Computed values

| crystal | case | functional | shortest adsorbate-to-substrate N–Ru bond distance [Å] | d(N–H) in the adsorbate [Å] |
|---|---|---|---|---|
| NH3 adsorbed on Ru(0001) precovered with 2.0 tmm per nm² | 1.02 nm² cell, tmm: trimethylenemethane | rev-vdW-DF2 | 2.21 | 1.03 |